Computed values

As substituted for Si at the Ta-terminated WC-type TaN(0001) // Pnma NiSi(010) coincidence interface, substituting for Si 3.0 Å from the interface plane, one solute atom per 1.42 nm², matched at 5:19 surface cells, rotated by 7.4°, TaN strained by 3.5% and -3% | r²SCAN (remark: not checked against measurements; an idealized interface, with no sites tried inside the TaN) | segregation energy from a substitutional site in bulk NiSi (negative if bound): -0.22 eV